First-principles data

Task: estimate the binary-encounter-Bethe (BEB) theory on Hartree-Fock orbitals with an ωB97M-V threshold result for gaseous IrO2Br2 (name: dibromodioxoiridium) (remark: not checked against measurements; its ionization threshold is unsure).
Answer: total electron impact ionisation cross-section at 10 eV 0.00497 Å²

Q: What does binary-encounter-Bethe (BEB) theory on Hartree-Fock orbitals with an ωB97M-V threshold give for gaseous FeI2(CO)2 (name: dicarbonyldiiodoiron) (remark: not checked against measurements; its ionization threshold is unsure; a ground state's spin is unsure)?
A: The total electron impact ionisation cross-section at 10 eV is 0.132 Å².

Task: estimate the binary-encounter-Bethe (BEB) theory on G0W0 levels//ωB97X-D3(BJ) result for gaseous OsF3 (name: osmium trifluoride) (remark: not checked against measurements).
Answer: total electron impact ionisation cross-section at 10 eV 0.00271 Å², total electron impact ionisation cross-section at 12 eV 0.204 Å², total electron impact ionisation cross-section at 15 eV 0.737 Å², total electron impact ionisation cross-section at 20 eV 2.24 Å², total electron impact ionisation cross-section at 30 eV 4.90 Å² and total electron impact ionisation cross-section at 50 eV 7.47 Å²

Task: estimate the binary-encounter-Bethe (BEB) theory on G0W0 levels//ωB97X-D3(BJ) result for gaseous SnH2Br (name: bromodihydridotin) (remark: not checked against measurements).
Answer: total electron impact ionisation cross-section at 10 eV 0.179 Å², total electron impact ionisation cross-section at 12 eV 0.850 Å², total electron impact ionisation cross-section at 15 eV 2.71 Å², total electron impact ionisation cross-section at 20 eV 5.31 Å², total electron impact ionisation cross-section at 30 eV 8.24 Å² and total electron impact ionisation cross-section at 50 eV 9.77 Å²